DFT results

We ran MACE-MPA-0 (machine-learned potential) on LaY3Sn4 [Cm] and found that its aggregate shear-wave velocity VS is 2.260 km/s and its Debye temperature ΘD from the average sound velocity is 244.0 K.

We ran MACE-MPA-0+D3(BJ) (machine-learned potential) on Mg2Zn4InGa3O12 [Pm] and found that its aggregate shear-wave velocity VS is 2.763 km/s and its Debye temperature ΘD from the average sound velocity is 407.7 K.

When Sc4Zr3TiCo8 [Pm-3m] is calculated with PBEsol, the aggregate shear-wave velocity VS is 3.030 km/s and the Debye temperature ΘD from the average sound velocity is 412.5 K.

We ran r2SCAN on ordered CoPTe0.25Se0.75 [Pc] and found that its aggregate shear-wave velocity VS is 4.029 km/s and its Debye temperature ΘD from the average sound velocity is 532.4 K.